Task: estimate the r2SCAN meta-GGA result for trigonal U2PH2Se [P-3m1].
Answer: mean Bader effective charge Q_B of U 1.84 e, mean Bader effective charge Q_B of P -1.41 e, mean Bader effective charge Q_B of H -0.57 e and mean Bader effective charge Q_B of Se -1.13 e

Task: estimate the r2SCAN meta-GGA result for monoclinic Sn4In2Sr3 [C2/m].
Answer: Sr 4d partial density of states at the Fermi level per eV per Sr atom 0.25, In 5s partial density of states at the Fermi level per eV per In atom 0.020, In 5p partial density of states at the Fermi level per eV per In atom 0.18, Sn 5s partial density of states at the Fermi level per eV per Sn atom 0.016 and Sn 5p partial density of states at the Fermi level per eV per Sn atom 0.53

Q: What does r2SCAN+rVV10 give for Tl3BSe2S [P21/m]?
A: The ΔH_f is -0.42 eV per atom.

Q: What does r2SCAN meta-GGA give for orthorhombic Zn10Cu2Mg [Fmmm]?
A: The mean Bader effective charge Q_B of Mg is 1.62 e, the mean Bader effective charge Q_B of Cu is -0.30 e and the mean Bader effective charge Q_B of Zn is -0.10 e.

Q: What does HSE06 hybrid DFT give for orthorhombic Rh4Sc2GeSi [Amm2]?
A: The calculated energy band gap is 0.00 eV.

Task: estimate the r2SCAN meta-GGA result for monoclinic Pd2RuLa8 [C2/m].
Answer: ρλ figure of merit along the worst transport axis 31.3 ×10⁻¹⁶ Ω m² and spin polarisation of the current 11 %

Q: What does r2SCAN meta-GGA give for monoclinic CdSrP2O7 [P2_1/c]?
A: The energy above hull (E_hull) is 0.0 meV per atom, the cohesive energy of the solid is 5.27 eV per atom and the ρ_calc is 4.12 g/cc.

Task: estimate the r2SCAN meta-GGA result for CaMgIn6 [P-6m2].
Answer: plasma energy ħω_p 6.88 eV, root-mean-square Fermi velocity 10.0 ×10⁵ m/s, product of electrical resistivity ρ and carrier mean free path λ 10.9 ×10⁻¹⁶ Ω m², lowest free-carrier plasma energy 6.81 eV, maximum plasma energy ħω_p 7.02 eV and best-axis ρλ 10.4 ×10⁻¹⁶ Ω m²

Q: What does r2SCAN meta-GGA give for orthorhombic Pd5IrTi2 [Pbam]?
A: The ratio of absorption cross-section to particle volume for a small sphere suspended in water at wavelengths of 400 to 700 nm is 7.7 μm²/μm³ and the ratio of absorption cross-section to particle volume for a small sphere suspended in water at wavelengths of 700 to 1350 nm is 2.1 μm²/μm³.

Q: What does r2SCAN meta-GGA give for RhPt12Sn3 [P4/mmm]?
A: The size of the spin moment per rhodium atom with spin-orbit interaction included is 1.11 Bohr magnetons and the total spin mag. moment incl. SO coupling is 2.50 μB per formula unit.

Q: What does r2SCAN+U+rVV10 give for monoclinic MnCu2KCl6 [C2/c]?
A: The Cu 3d partial density of states at the Fermi level per eV per Cu atom is 2.21, the Mn 3d partial density of states at the Fermi level per eV per Mn atom is 0.099 and the Cl 3p partial density of states at the Fermi level per eV per Cl atom is 0.34.

Task: estimate the r2SCAN+rVV10 result for orthorhombic SmCsGeS4 [P2_12_12_1].
Answer: Ge–S nearest-neighbor distance 2.18 Å, Sm–S nearest-neighbor distance 2.83 Å and Cs–S nearest-neighbor distance 3.41 Å